Compound	Symmetry	Case	Theory	Remark	Result
AlPS4	P-42c	Be on Al's site	HSE06	further charges may be stable	(0/-) thermodynamic transition level above the valence band edge 0.68 eV; (0/-) thermodynamic transition level below the conduction band edge 3.05 eV
cubic Dy2O3	-	Sn on the Dy site, on the 8a site, fractional coordinates 0, 0, 0	r²SCAN with HSE06 band edges	-	emission FWHM at 300 K for hole capture in charge state -1 0.67 eV
rocksalt tantalum(IV) carbide	-	dilute Pt dopant	r²SCAN	it replaces C; with a chemical potential of -0.36 eV for the replaced atom	enthalpy of dissolution of the solute from its elemental form 3.53 eV
Cu3Sn	P63/mmc	dilute Ca solute	r²SCAN	it replaces Sn; with a chemical potential of 0.0 eV for the replaced atom	enthalpy of dissolution of the solute from its elemental form -0.14 eV
rhombohedral perovskite AlBiO₃	-	interstitial Al (Alᵢ)	r²SCAN with HSE06 band edges	further charges may be stable	number of unpaired electrons (q = +3) 0.00; number of unpaired electrons (q = +2) 1
cubic scandium sesquioxide	-	S at the O position (S_O)	DD-RSH-CAM	further charges may be stable	(4+/2+) thermodynamic transition level above the valence band edge 2.49 eV; (4+/2+) thermodynamic transition level below the conduction band edge 4.79 eV; (2+/0) thermodynamic transition level above the valence band edge 2.85 eV; (2+/0) thermodynamic transition level below the conduction band edge 4.44 eV
hexagonal cadmium monosulfide	#186	(10-10) face, outermost layer a half layer of CdS, subsurface CdS	r²SCAN+rVV10	-	position of filled surface states above the valence band edge 1.07 eV; half the trace of the surface stress tensor (tensile positive) -0.3 N/m
alpha-calcium tetrahydroborate	#70	(011) face, outermost layer H, subsurface B, 3 H and Ca, from the bulk band edges	HSE06	-	EA 2.6 eV
tetragonal Pd₂EuSi₂	#139	(101) face, outermost layer a half layer of Eu, subsurface Pd	r²SCAN	-	magnetization integrated within the sphere around each topmost Eu atom 6.88 μ_B
orthorhombic RhGeTe	#61	H interstitial defect (Hᵢ)	DD-RSH-CAM	-	(+/0) thermodynamic transition level above the valence band edge 0.50 eV; (+/0) thermodynamic transition level below the conduction band edge 0.00 eV
orthorhombic monocalcium gallate	#33	(110) face, outermost layer a half layer of O, subsurface 2 O and Ga	r²SCAN	-	displacement of surface oxygen atoms away from the middle of the slab -0.19 Å
rhombohedral ZrY₂CaO₆	#146	Al at the Zr position (Al_Zr), in the growth that favours it most	r²SCAN with HSE06 band edges	further charges may be stable	defect formation energy of the 0 charge state for E_F at the valence band edge 2.32 eV; defect formation energy of the -1 charge state for E_F at the valence band edge 3.90 eV